Calculated properties

ScCoPdZn in F-43m by DFT (PBEsol) → density of states within about 0.4 eV of the Fermi level 0.519 states/eV per atom
LaBiAl2O6 in R3, Pb_Bi, 1 out of 4 by DFT (PBEsol) → substitution energy 1.30 eV
Nb5CrCN5 in Pm, Hf substituting for Nb (site 2 of 5), 1 in 10 by DFT (PBEsol) (remark: not the ground state) → density of states within about 0.4 eV of the Fermi level 0.438 states/eV per atom, spin polarisation near the Fermi level 6.57 %, largest spin moment on one atom 2.438 μB
InAl5P3As3 in P3m1, neutral In_Al (site 3 of 5), 36-atom supercell by r2SCAN meta-GGA → density of states within about 0.4 eV of the Fermi level 0.214 states/eV per atom